First-principles data

Q: What does r2SCAN + SOC + Boltzmann transport with a constant relaxation time give for orthorhombic PbHgNa₂ (space group #63) (DFT structure at the r2SCAN level, a axis longest and c shortest) (remark: the same calculation in r2SCAN missed its lab check on Hall coefficients for a constant mean free path; a component's sign depends on the scattering that is assumed; so anisotropic that a polycrystal's value can lie far from the mean)?
A: The weak-field ordinary Hall coefficient at 295 K with the magnetic field along the a axis is -2.62 ×10⁻¹⁰ m³/C, the weak-field ordinary Hall coefficient at 295 K with the magnetic field along the b axis is 11.8 ×10⁻¹⁰ m³/C, the low-field ordinary Hall coefficient RH at 295 K for B ∥ c is 86.1 ×10⁻¹⁰ m³/C and the 295 K ordinary Hall coeff. (low field, avg. over directions, − for electrons, + for holes) is 31.7 ×10⁻¹⁰ m³/C.

Task: estimate the r2SCAN + SOC + Boltzmann transport with a constant relaxation time result for CrB-type YGe (structure optimized with r2SCAN, axes chosen so that b > a > c) (remark: the same calculation in r2SCAN missed its lab check on Hall coefficients for a constant mean free path; a component's sign depends on the scattering that is assumed; so anisotropic that a polycrystal's value can lie far from the mean).
Answer: weak-field ordinary Hall coefficient at 295 K with the magnetic field along the a axis -0.112 ×10⁻¹⁰ m³/C, weak-field ordinary Hall coefficient at 295 K with the magnetic field along the b axis 6.61 ×10⁻¹⁰ m³/C, low-field ordinary Hall coefficient RH at 295 K for B ∥ c 8.53 ×10⁻¹⁰ m³/C and 295 K ordinary Hall coeff. (low field, avg. over directions, − for electrons, + for holes) 5.01 ×10⁻¹⁰ m³/C